Computed values

We ran PET-OMat-S (machine-learned potential) on a neutral Se-on-Te antisite in Hf2SSe2Te (space group P3m1) (24-atom cell, from the pure elements) (remark: doubtful: it includes the strain energy of another functional's geometry) and found that its formation energy is -0.86 eV.

When a neutral N vacancy (site 4 of 8) in Ge3Si3N8 (space group Pm) (28-atom cell, from the pure elements) is calculated with DFT-LDA (remark: doubtful: it includes the strain energy of another functional's geometry), the formation energy is 6.13 eV.

We ran SevenNet-0+D3(BJ) (machine-learned potential) on a neutral v_O center (next to 2 Cu) in monoclinic sodium copper oxide Na3Cu5O4 (space group Cm, #8) (24-atom cell, from the pure elements) and found that its formation energy is 4.13 eV.

We ran r2SCAN+SOC on a neutral W_Si center (next to 3 Mo, 5 Si, 1 V and 1 W) in orthorhombic vanadium tungsten molybdenum silicide VWMoSi6 (space group Fmm2, #42) (27-atom cell, from the pure elements) (remark: doubtful: it includes the strain energy of another functional's geometry) and found that its formation energy is 2.78 eV.

When a neutral Li_i center in triclinic Sn4Ge5Si5 (space group P1, #1) (28-atom cell, from the pure elements) is calculated with DFT-LDA (remark: doubtful: it includes the strain energy of another functional's geometry), the formation energy is -0.08 eV.

We ran rVV10 on a neutral Mo_W center (site 2 of 2) in hexagonal tungsten molybdenum sulfide W3MoS8 (space group P-6m2, #187) (48-atom cell, from the pure elements) and found that its formation energy is -0.23 eV.

We ran GGA-PBEsol on a neutral v_Hf center in tetragonal Ti6Hf2CN7 (space group I4/mmm, #139) (32-atom cell, from the pure elements) (remark: doubtful) and found that its formation energy is 4.93 eV.

When a neutral Al vacancy (site 3 of 4) in InAl2N3 (space group P3m1) (48-atom cell, from the pure elements) is calculated with GGA-PBEsol (remark: doubtful), the formation energy is 9.12 eV.

When a neutral C interstitial in C (space group Fd-3m) (54-atom cell, from the pure elements) is calculated with GGA-PBE (remark: doubtful), the formation energy is 12.17 eV.

We ran revTPSS on a neutral Sb-on-As antisite in Al2AsSb (space group R3m) (28-atom cell, from the pure elements) (remark: doubtful: it includes the strain energy of another functional's geometry) and found that its formation energy is 0.48 eV.

We ran PET-OMAD-S (machine-learned potential) on a neutral Te_S center (site 2 of 6) in trigonal Zn7HgS6Te2 (space group P3m1, #156) (48-atom cell, from the pure elements) and found that its formation energy is 0.64 eV.

When a neutral S_Se center (site 2 of 2) in rhombohedral Cd2SSe (space group R3m, #160) (32-atom cell, from the pure elements) is calculated with SCAN (remark: doubtful: it includes the strain energy of another functional's geometry), the formation energy is -0.15 eV.

We ran GGA-PBEsol on a neutral v_W center in hexagonal tungsten molybdenum carbide WMo2C3 (space group P-6m2, #187) (24-atom cell, from the pure elements) and found that its formation energy is 6.33 eV.

We ran rev-vdW-DF2 on a neutral v_B center (site 2 of 2) in hexagonal yttrium scandium boride YSc3B8 (space group P6/mmm, #191) (24-atom cell, from the pure elements) (remark: doubtful: it includes the strain energy of another functional's geometry) and found that its formation energy is 2.75 eV.

We ran SevenNet-0 (machine-learned potential) on a neutral H_i center in C15 V2Zr (24-atom cell, V-rich) and found that its formation energy is -0.85 eV.

We ran DFT-LDA on a neutral v_N center (site 3 of 4) in trigonal germanium nitride (space group P31c, #159) (28-atom cell, Ge-rich) (remark: doubtful: it includes the strain energy of another functional's geometry) and found that its formation energy is 2.45 eV.

We ran GGA-PBEsol on a neutral v_Si center (next to 4 Si) in rhombohedral tin silicide SnSi3 (space group R-3m, #166) (32-atom cell, Sn-rich) and found that its formation energy is 3.07 eV.

We ran PBE+D3 on a neutral Ga vacancy (site 2 of 2) in GaSe (space group P-6m2) (32-atom cell, Se-rich) (remark: doubtful: it includes the strain energy of another functional's geometry) and found that its formation energy is 1.42 eV.

When a neutral As-on-Sb antisite in In2AlAs2Sb (space group Imm2) (30-atom cell, from the pure elements) is calculated with DFT-LDA (remark: doubtful: it includes the strain energy of another functional's geometry), the formation energy is -0.26 eV.

We ran GGA-PBEsol on a neutral v_O center (next to 2 Hf and 1 Sn) in orthorhombic hafnium tin oxide HfSnO4 (space group Cmmm, #65) (under +3% of biaxial strain in the (001) plane ({001} on the underlying tetragonal axes), 24-atom cell, from the pure elements) and found that its formation energy is 4.85 eV.

We ran GGA-PBE on a neutral H_i center in rhombohedral ferric sulfide (space group R-3c, #167) (30-atom cell, Fe-rich) and found that its formation energy is 0.71 eV.

We ran GGA-PBE on a neutral Ag vacancy in Ag (space group Fm-3m) (27-atom cell, from the pure elements) and found that its formation energy is 0.88 eV. Measurements on Ag (Fm-3m) find a vacancy formation energy of 1.1 eV (monovacancy).

We ran DFT-LDA on a neutral Al_As center in rhombohedral Al2PAs (space group R3m, #160) (under +1.2% of biaxial strain in the (0001) plane ({111} on the underlying cubic axes), 28-atom cell, from the pure elements) (remark: doubtful: it includes the strain energy of another functional's geometry) and found that its formation energy is 3.95 eV.

We ran GGA-PBE on a neutral Si vacancy (site 2 of 2) in α-Si3N4 (space group P31c) (28-atom cell, Si-rich) and found that its formation energy is 11.33 eV.